First-principles data

Cu2AlGaO4 (space group P-3m1) was studied in PBE, where its formation energy equals -1.66 eV per atom.
Within optB88-vdW, Al4PAs3 (space group P-43m) is found to have an elastic constant C44 of 56.22 GPa, a Poisson's ratio (Hill average) of 0.243, a Vickers hardness (empirical estimate) of 6.627 GPa, a longitudinal speed of sound in a polycrystal of 6.253 km/s, a transverse speed of sound in a polycrystal of 3.642 km/s and an elastic Debye temperature of 424.1 K.